DFT results

Mg4VO5 (space group C2/m), temperature: 300
functional: Boltzmann equation in r2SCAN+U
remark: without scattering by spins
κ_lat along the lowest-conductivity axis (T = 300 K, BTE, r²SCAN+U): 21.42 W/(m K)